Calculated properties

At the HSE06 on r2SCAN geometries level, an O atom (bonded to 1 In and 2 Ga; 2.38 Å from the defect) at interstitial H (charge -1; as H on metal; nearest metals Zn at 1.7 Å, Ga at 1.7 Å, Ga at 3.1 Å, In at 3.4 Å and In at 3.4 Å) in amorphous InGaZnO4 (remark: such values missed their lab check; a learned potential made the glass; usually not the lowest form at this charge; includes a lasting rearrangement of the glass) shows a quadrupole coupling C_Q of ¹⁷O of 5.99 MHz.